Relaxed structures from a DFT study of cleavage through a sheet of interstitial H in the (111) plane of Ir (Fm-3m); 31.27 H per nm² or 2 per primitive cell of the plane, neutral cell, cut between atomic planes 2.22 Å apart

They can include metastable forms, forms that only their symmetry keeps from distorting, and reference structures, such as a clean host or a free molecule. Many lattices were held, and may come from another functional. Learned potentials proposed many of the starting structures, and made any amorphous part.

A slab (2 H and 7 Ir atoms), relaxed in r2SCAN with the first atom held:
9
Lattice="2.7177 0 0 1.3589 2.3536 0 0 0 25.8" pbc="T T F"
Ir 1.358 0.786 12.907
H 1.361 0.788 4.693
Ir 1.359 0.786 6.275
Ir 2.717 1.571 8.454
Ir 2.717 0.002 10.69
Ir 2.716 1.57 15.135
Ir 2.717 0.001 17.336
Ir 1.36 0.787 19.577
H 2.711 1.567 20.61

A slab (2 H and 7 Ir atoms), relaxed in r2SCAN with the first atom held:
9
Lattice="2.7177 0 0 1.3589 2.3536 0 0 0 25.8" pbc="T T F"
Ir 1.358 0.785 12.908
H 0.009 0.006 5.201
Ir 1.352 0.781 6.236
Ir 2.716 1.569 8.479
Ir 2.718 0.001 10.683
Ir 2.716 1.568 15.134
Ir 2.717 0 17.338
Ir 1.363 0.788 19.581
H 2.706 1.563 20.616

A slab (2 H and 7 Ir atoms), relaxed in r2SCAN with the first atom held:
9
Lattice="2.7177 0 0 1.3589 2.3536 0 0 0 25.8" pbc="T T F"
Ir 1.359 0.785 12.907
H 1.347 0.758 4.692
Ir 1.356 0.779 6.273
Ir 2.716 1.567 8.45
Ir 0.001 0.001 10.687
Ir 2.716 1.57 15.127
Ir 0.003 0.001 17.364
Ir 1.367 0.786 19.541
H 1.405 0.78 21.123

A periodic cell of the crystal with a sheet of the guest (2 H and 7 Ir atoms), relaxed in r2SCAN:
9
Lattice="2.7177 0 0 1.3589 2.3536 0 -1.3589 0.7845 17.5961" pbc="T T T"
H 0.093 0.256 1.044
Ir 1.452 1.044 2.081
Ir 2.81 1.829 4.324
Ir 1.452 2.613 6.528
Ir 1.452 1.045 8.753
Ir 0.093 1.83 10.979
Ir 1.452 2.614 13.182
Ir 1.452 1.046 15.425
H 0.093 1.834 16.462

A periodic cell of the crystal with a sheet of the guest (2 H and 7 Ir atoms), relaxed in r2SCAN:
9
Lattice="2.7177 0 0 1.3589 2.3536 0 -1.3589 0.7845 17.7777" pbc="T T T"
H -0.045 0.119 1.25
Ir 1.299 0.889 2.286
Ir 2.663 1.675 4.531
Ir 1.307 2.459 6.732
Ir 1.308 0.886 8.958
Ir -0.046 1.666 11.182
Ir 1.307 2.454 13.387
Ir 1.315 0.879 15.632
H 1.679 2.232 16.745

A periodic cell of the crystal with a sheet of the guest (2 H and 7 Ir atoms), relaxed in r2SCAN:
9
Lattice="2.7177 0 0 1.3589 2.3536 0 -1.3589 0.7845 17.6275" pbc="T T T"
H 0.048 0.258 1.071
Ir 1.408 1.041 2.109
Ir 2.765 1.827 4.353
Ir 1.405 2.612 6.557
Ir 1.405 1.043 8.783
Ir 0.045 1.828 11.009
Ir 1.403 2.613 13.213
Ir 1.401 1.045 15.457
H 0.044 1.829 16.495
